We ran DFT (r2SCAN) on PdAu6In2 in #12 and found that its interband ε2 (0.5 eV) is 98, its interband ε2 (0.75 eV) is 36, its interband ε2 (1 eV) is 22, its interband ε2 (1.25 eV) is 20, its interband ε2 (1.5 eV) is 13 and its interband ε2 (2 eV) is 9.9.